compound, space group, case, method, remark, ²⁹Si A-tensor principal component of least magnitude [MHz], ²⁹Si principal hyperfine coupling constant (intermediate in magnitude) [MHz], ²⁹Si principal hyperfine coupling constant of largest magnitude [MHz]
diamond cubic Si, Fd-3m, "Mg on Si's site, charge -1, spin 1/2, about C3v symmetry, nucleus: Si with 4 Si at 2.34 to 2.36 Å, 6.17 Å from the atom with the most spin, mean of 3 alike", DFT-HSE06, the isotropic part lacks core polarization, -2.90, -3.08, -10.2
4H-SiC, P63mc, "Ni on Si's site, 4H polytype, charge +1, spin 1/2, on the hexagonal site of Si, about Cs symmetry, nucleus: Si with 4 C at 1.87 to 1.90 Å, 3.13 Å from the atom with the most spin", DFT-HSE06, the isotropic part lacks core polarization, -13.1, -13.4, -19.0